r²SCAN predicts that diffusion of H atoms along the Σ5 (310) symmetric tilt grain boundary ([001] tilt axis) in bcc W (remark: this method missed its lab check) has an activation energy including any defect formation (along [001]) of 0.36 eV, an activation energy including any defect formation (along [1-30]) of 0.65 eV, an activation energy in the easiest direction minus the bulk's of 0.15 eV and an activation energy in the easiest direction minus the bulk's, plus the segregation energy of -0.89 eV.

rev-vdW-DF2 predicts that Cl diffusion along the coincidence interface of Cu(111) with two sheets of graphene (commensurate 12:13 surface cells, θ = 16.1°, ε(graphene) = -1.5%, -1.5%) (remark: the same calculation in r2SCAN missed its lab check; an idealized interface) has an activation energy including any defect formation (along [-101]) of 0.57 eV, an activation energy including any defect formation (along [1-21]) of 0.57 eV, an activation energy in the easiest direction minus the bulk's of -0.81 eV and an activation energy in the easiest direction minus the bulk's, plus the segregation energy of -2.88 eV.

GGA-PBEsol gives interfacial diffusion of F at the Ir(111)/TaN(0001) coincidence interface with Ta-terminated WC-type TaN (16:13 coincidence cell, rotation angle 13.9°, TaN strained by 2.7% and 2.7%) (remark: the same calculation in r2SCAN missed its lab check; an idealized interface) an activation energy including any defect formation (along [-101]) of 3.54 eV and an activation energy including any defect formation (along [1-21]) of 3.54 eV.

GGA-PBEsol predicts that diffusion of Zr along the fcc Cu Σ5 (310)[001] symmetric tilt GB (remark: the same calculation in r2SCAN missed its lab check) has an activation energy including any defect formation (along [1-30]) of 2.33 eV.

r2SCAN+rVV10 gives Al diffusion along the coherent interface of Cu(111) with two sheets of h-BN (1:1 coincidence cell, rotation angle 0°, BN strained by 0.7% and 0.7%) (remark: the same calculation in r2SCAN missed its lab check; an idealized interface) an activation energy including any defect formation (along [-101]) of 1.76 eV, an activation energy including any defect formation (along [1-21]) of 1.76 eV, an activation energy in the easiest direction minus the bulk's of -0.25 eV and an activation energy in the easiest direction minus the bulk's, plus the segregation energy of -0.33 eV.

GGA-PBEsol predicts that aluminum diffusion in bulk face-centered cubic rhodium (remark: the same calculation in r2SCAN missed its lab check) has an activation energy including any defect formation of 3.81 eV.

RPBE predicts that lattice diffusion of Re in Mo (remark: the same calculation in r2SCAN missed its lab check) has an activation energy including any defect formation of 4.05 eV.

GGA-PBEsol predicts that V diffusion along the Σ7 (21-30)[0001] symmetric tilt grain boundary in hcp Ru (remark: the same calculation in r2SCAN missed its lab check) has an activation energy including any defect formation (along [0001]) of 2.32 eV and an activation energy including any defect formation (along [4-510]) of 3.76 eV.